Calculated properties

When a neutral Si vacancy (site 4 of 8) in Si8C7Ge (space group Pm) (32-atom cell, from the pure elements) is calculated with PET-OMAD-S (machine-learned potential), the formation energy is 5.85 eV.

We ran DFT (PBE) on a neutral V_N center (next to 3 Al and 3 Sc) in Al2 In1 N5 Sc2 (space group R-3m, No. 166) (40-atom cell, from the pure elements) (remark: doubtful: it includes the strain energy of another functional's geometry) and found that its formation energy is 4.11 eV.

We ran PBE+D3(BJ) on a neutral H_i center in Ba1 Ca8 Sr1 (space group P4/m, No. 83) (30-atom cell, from the pure elements) (remark: doubtful: it includes the strain energy of another functional's geometry) and found that its formation energy is -0.73 eV.

When a neutral V_W center in a sheet of Se1 Te1 W1 (36-atom cell, from the pure elements) is calculated with DFT (PBE) (remark: doubtful: it includes the strain energy of another functional's geometry), the formation energy is 4.07 eV.

When a neutral V_Nb center in Mo1 Nb1 Se4 (space group P-6m2, No. 187) (24-atom cell, from the pure elements) is calculated with DFT (PBE) (remark: doubtful: it includes the strain energy of another functional's geometry), the formation energy is 4.05 eV.

When a neutral C interstitial in Ba3Au2 (space group R-3) (30-atom cell, Ba-rich) is calculated with DFT (PBEsol), the formation energy is 1.87 eV.

We ran LAK on a neutral V_Au center in gold diantimonide (AuSb2) (space group Pa-3, No. 205) (24-atom cell, Au-rich) (remark: doubtful: it includes the strain energy of another functional's geometry) and found that its formation energy is 1.07 eV.

We ran DFT (PBEsol) on a neutral V_Sc center in orthorhombic lanthanum scandate (40-atom cell, from the pure elements) and found that its formation energy is 13.58 eV.

When a neutral P-on-As antisite (site 1 of 3) in Ga6NP2As3 (space group Cm) (36-atom cell, from the pure elements) is calculated with DFT (PBEsol) (remark: doubtful: it includes the strain energy of another functional's geometry), the formation energy is -0.26 eV.

We ran DFT (PBE) on a neutral Pd_i center in Bi1 Pd1 (space group P63/mmc, No. 194) (32-atom cell, Pd-rich) (remark: doubtful) and found that its formation energy is 0.24 eV.

When a neutral Zr_Pt center in Pt1 Se3 Te1 Zr1 (space group P3m1, No. 156) (24-atom cell, from the pure elements) is calculated with optB88-vdW (remark: doubtful: it includes the strain energy of another functional's geometry), the formation energy is -2.00 eV.

We ran DFT (PBE) on a neutral V_C center in C1 Mo1 Ti1 (space group P3m1, No. 156) (27-atom cell, from the pure elements) and found that its formation energy is 2.19 eV.

We ran DFT (PBE) on a neutral Ge_Ti center (8-fold site) in Ge3 Ti5 (space group P63/mcm, No. 193) (32-atom cell, Ti-rich) (remark: doubtful: it includes the strain energy of another functional's geometry) and found that its formation energy is 3.90 eV.

We ran MACE-MPA-0 (machine-learned potential) on a neutral S_Al center in Al2 C1 S1 (space group R-3m, No. 166) (28-atom cell, from the pure elements) and found that its formation energy is 3.64 eV.

When a neutral Si vacancy (site 2 of 2) in GeSi5N8 (space group I-4) (28-atom cell, from the pure elements) is calculated with TPSS (remark: doubtful: it includes the strain energy of another functional's geometry), the formation energy is 10.18 eV.

We ran DFT (PBE) on a neutral Ag_i center in Ag1 Cl3 Li2 (space group Immm, No. 71) (30-atom cell, from the pure elements) (remark: doubtful: it includes the strain energy of another functional's geometry) and found that its formation energy is 3.48 eV.

We ran DFT (PBEsol) on a neutral O_i center in 4H-copper (36-atom cell, from the pure elements) (remark: doubtful) and found that its formation energy is 0.11 eV.

We ran PBE+D3 on a neutral V_Mg center (site 3 of 3) in magnesium arsenide (Mg3As2) (space group P42/nmc, No. 137) (40-atom cell, Mg-rich) (remark: doubtful: it includes the strain energy of another functional's geometry) and found that its formation energy is 3.34 eV.

When a neutral V_Ta center (site 1 of 3) in C6 Nb1 Ta3 Ti2 (space group Pm, No. 6) (24-atom cell, from the pure elements) is calculated with PET-OMat-S (machine-learned potential), the formation energy is 5.09 eV.

We ran PET-MAD-S 1.6 (machine-learned potential) on a neutral Sn vacancy in Ag3Cu3AlSn (space group Pm) (32-atom cell, from the pure elements) and found that its formation energy is 1.12 eV.

We ran revTPSS on a neutral Sb_i center in Sb2 Se2 Te1 (space group R3m, No. 160) (under +2% of biaxial strain in the (0001) plane, 35-atom cell, from the pure elements) (remark: doubtful: it includes the strain energy of another functional's geometry) and found that its formation energy is 2.04 eV.

When a neutral C interstitial in Zr3CN (space group R-3) (30-atom cell, from the pure elements) is calculated with DFT (PBEsol), the formation energy is -1.49 eV.

When a neutral H vacancy in γ-MgH2 (space group Pbcn) (24-atom cell, H-rich) is calculated with r2SCAN meta-GGA, the formation energy is 1.45 eV.

We ran MACE-MPA-0+D3(BJ) (machine-learned potential) on a neutral Hf-on-Zr antisite (site 2 of 2) in HfZr3O8 (space group P-42m) (24-atom cell, from the pure elements) and found that its formation energy is -0.61 eV.